When Ga2SiTe5 [Cc] is calculated with r²SCAN+rVV10, the calculated band gap is 0.93 eV.